Compound & Case & Method & Remark & Transition level above valence band of 4H-SiC (+1/0) [eV] \\
\hline
oxygen-vacancy complex with 2 hydrogen atoms near the interface of SiO$_2$-capped 4H-SiC(11-20) & 0.6 Å from interface 1 on the amorphous SiO$_2$ side & DFT-r2SCAN & one site in one model; the passivant doesn't stay bonded at the defect; the defect moves or rebonds away from this site; the same calculation in HSE06 missed its lab check & 0.83 \\